First-principles data

[PBEsol on HSE06 geometries] zinc-blende SiGe, boron–vacancy defect pair (B_Ge–Va_Si), an ordered alloy, charge 0, spin 1/2, about Cs symmetry, nucleus: Ge with 4 Si at 2.40 to 2.41 Å, 3.95 Å from the atom with the most spin, mean of 2 alike (remark: the isotropic part lacks core polarization): isotropic hyperfine coupling A_iso of the ⁷³Ge nucleus = -9.41 MHz, uniaxial part (A∥ − A_iso)/2 of the Ge-73 hyperfine tensor = -1.72 MHz
[DD-PBE0 on HSE06 geometries] diamond-cubic Ge, vacancy–vacancy defect pair (Va_Ge–Va_Ge), at the measured lattice, charge -3, spin 1/2, about C1 symmetry, nucleus: Ge with 4 Ge at 2.46 to 2.52 Å, 5.63 Å from the atom with the most spin (remark: probably depends on the cell's size; sensitive to the k-mesh; rough, as it's sensitive to the k-mesh; the isotropic part lacks core polarization): isotropic hyperfine coupling A_iso of the ⁷³Ge nucleus = -17.4 MHz, uniaxial part (A∥ − A_iso)/2 of the Ge-73 hyperfine tensor = -1.22 MHz